First-principles data

Task: estimate the optB88-vdW result for Hf1 O6 Pb2 Sn1 [Pmm2, No. 25] (remark: doubtful).
Answer: hole mass (harmonic mean over directions) 0.715 m_e

Task: estimate the PBE result for ordered Ge0.5Si0.5O2 [C2221, No. 20].
Answer: hole mass (harmonic mean over directions) 2.647 m_e

Task: estimate the LAK result for Al2 Lu1 O6 Y1 [P4/mmm, No. 123] (at a pressure of 1.5 GPa).
Answer: hole mass (harmonic mean over directions) 0.769 m_e

Q: What does LDA give for Br4 Zr1 [P2/c, No. 13] ((001) biaxial strain, ε = +3%) (remark: doubtful)?
A: The hole mass (harmonic mean over directions) is 1.092 m_e.

Q: What does PBE give for Y4AlN5 [C2/m]?
A: The hole mass (harmonic mean over directions) is 0.412 m_e.

Q: What does r2SCAN give for Hf1 O8 Si2 Sn1 [Pm, No. 6] ((001) biaxial strain, ε = +1%)?
A: The hole mass (harmonic mean over directions) is 1.690 m_e.

Q: What does PBEsol give for La3Al3N2O6 [Cm] (-1.2% uniaxial strain along [001])?
A: The hole mass (harmonic mean over directions) is 3.490 m_e, the energy relative to the unstrained cell is 1.153 meV/atom and the uniaxial stress, positive in tension is -1.949 GPa.

Task: estimate the revTPSS result for Al2 Mg3 N4 [C2/c, No. 15] (+1.2% axial strain in the [100] direction) (remark: doubtful).
Answer: hole mass (harmonic mean over directions) 0.747 m_e

Task: estimate the PBEsol result for Ge1 Hf1 O8 Sn2 [Pmmm, No. 47].
Answer: hole mass (harmonic mean over directions) 1.747 m_e, shear modulus (Hill average) 95.72 GPa, Young's modulus (Hill average) 248.5 GPa, Poisson's ratio (Hill average) 0.298 and longitudinal speed of sound in a polycrystal 6.734 km/s

Task: estimate the PBEsol result for Li1 O4 Re1 [Fd-3m, No. 227].
Answer: hole mass (harmonic mean over directions) 2.582 m_e

Q: What does PBEsol give for C6 Hf1 Si5 [P3m1, No. 156]?
A: The hole mass (harmonic mean over directions) is 0.764 m_e.

Task: estimate the r2SCAN result for Cl1 I1 Li6 Se2 [P4/mmm, No. 123].
Answer: hole mass (harmonic mean over directions) 0.949 m_e

Task: estimate the r2SCAN result for O2 Ti1 [Fm-3m, No. 225] (using the ZrO2 cell parameters).
Answer: hole mass (harmonic mean over directions) 0.567 m_e
Experimentally, unstrained O2 Ti1 (anatase, I41/amd) has a hole mass of 0.8 m_e (298 K).

Q: What does PBE give for O6 Pb1 Sn2 Sr1 [Amm2, No. 38] (uniaxially strained by +3% along [010], zero transverse strain) (remark: doubtful)?
A: The hole mass (harmonic mean over directions) is 1.880 m_e and the energy relative to the unstrained cell is 7.399 meV/atom.

Q: What does r²SCAN+rVV10 give for Cd1 Mg1 O4 Pb2 [I4mm, No. 107] ((001) biaxial strain, ε = -0.8%)?
A: The hole mass (harmonic mean over directions) is 1.136 m_e, the energy relative to the unstrained cell is 1.102 meV/atom and the mean in-plane stress, positive in tension is -1.265 GPa.

Q: What does LAK give for Al1 Ga2 In1 O6 [Cm, No. 8] (remark: doubtful)?
A: The hole mass (harmonic mean over directions) is 4.149 m_e.